Calculated properties

RPA@r2SCAN gives MgLa2GeO6 in R-3 an E_f of -3.13 eV atom⁻¹.